| compound | space group | case | theory | partial charge on cobalt from Bader analysis [e] | magnetic moment on the Co atom [μB] | Ω_rel [Å3] | shortest cobalt-osmium distance [angstrom] | shortest cobalt-aluminum distance [angstrom] |
|---|---|---|---|---|---|---|---|---|
| OsAl | Pm-3m | Co_Al | r²SCAN | 0.44 | 2.05 | -1.3 | 2.56 | 3.01 |